First-principles data

Compound & Space group & Case & Method & Remark & Theoretical VBM–CBM gap [eV] & experimental value \\
\hline
Ca2MgF6 & I4/mmm & - & WC & - & 6.40 & - \\
ZrAgGa2 & P4/mmm & ε_biax = +1.5% in the (001) plane & HSE06 hybrid DFT & - & 0.00 & - \\
ordered YAs0.75Sb0.25 & Cmmm & lattice fixed to that of Sc4As3Sb & DFT-LDA & - & 0.00 & - \\
Fe3Ge & Fm-3m & uniaxial strain ∥ [111]: +2.4%, transverse dimensions constant & optB88-vdW & - & 0.00 & - \\
LiCu2BiS4 & I-42m & - & HSE12 & doubtful & 0.66 & - \\
Cs2AgRhCl6 & P-3m1 & ε_biax = -2% in the (10-10) plane & DD-RSH-CAM+SOC & - & 4.93 & - \\
PbSi3CGe3 & Pmm2 & - & HSE06 hybrid DFT & doubtful & 0.48 & - \\
TiTaCr4 & F-43m & +2% biaxial strain in the (110) plane, other dimensions held & HSE06 hybrid DFT & - & 0.00 & - \\
ordered Mg0.5Hg0.5O & R-3m & uniaxial strain ε = +1% along [1-100] & HSE06 hybrid DFT & - & 3.23 & - \\
CdZn2SeTe2 & P3m1 & - & HSE03 & - & 0.89 & - \\
Pb7Ge9 & P3m1 & lattice fixed to that of Sn7Ge9 & HSE06 hybrid DFT & - & 0.00 & - \\
TiMoSi3C5 & P3m1 & (0001) in-plane biaxial strain of +2%, no out-of-plane cell relaxation & MS2 & - & 0.00 & - \\
BeZnS2 & Pmc2_1 & - & B1WC & - & 4.32 & - \\
RbN3 & I4/mcm & lattice fixed to that of CsN3 & HSE06 hybrid DFT & - & 5.18 & - \\
half-Heusler TiPtGe & F-43m & ε_biax = -1.6% in the (001) plane & GW (G0W0@PBE) & - & 1.22 & - \\
Ti2NbSi2 & P4/mbm & -3% uniaxial strain along [110] & DFT (PBEsol) & - & 0.00 & - \\
InGa4P2As3 & R3m & ε_biax = +1.2% in the (0001) plane & r2SCANh & - & 1.43 & - \\
ordered ZrSi0.75Ge1.25 & Cm & - & BEEF-vdW & - & 0.00 & - \\
TiWRu2 & Cmcm & - & WC & - & 0.00 & - \\
TiAg & Pmma & - & optB86b-vdW & - & 0.00 & - \\
KNaNb2O6 & Pm & ε_biax = -0.75% in the (001) plane & DD-PBE0 & - & 3.88 & - \\
Al3PAs2 & P63mc & - & vdW-DF-cx & - & 1.67 & - \\
rhombohedral KNbO3 & - & - & HSE06 hybrid DFT & - & 3.67 & - \\
HgSc4As4Se & R3m & uniaxial strain ε = +3% along [11-20] & revPBE0+SOC & - & 2.73 & - \\
TiSi3C4 & Amm2 & uniaxial strain ε = +1.5% along [010] & TASK & - & 2.06 & - \\
Ta3Au & P4/mmm & - & DFT-LDA & - & 0.00 & Ta3Au (A15, Pm-3n): band gap = 0 eV (a metal, no gap) \\
HfMo5Ga2 & P-4m2 & - & HSE12s & - & 0.00 & - \\
Y2Si & Cmcm & - & optB88-vdW & - & 0.00 & - \\
SrPdO3 & P6_322 & - & HSE06 hybrid DFT & - & 3.43 & - \\
LaCa & R-3m & - & r2SCAN+D3(BJ) & - & 0.00 & - \\
ordered GaAs0.875Sb0.125 & P-4m2 & - & HSE06 hybrid DFT & - & 1.13 & - \\
CdI2-type CaI2 & P-3m1 & - & LDA+SOC & - & 3.14 & band gap = 6.0 eV \\